Computed values

- HfSeS/BiOBr heterobilayer: r2SCAN+rVV10 with HSE06 band edges electron barrier from the lower sheet into the upper 0.100 eV